Computed values

1. double perovskite La2NiPtO6: HSE06 magnetic moment per atom 0.20 μB/atom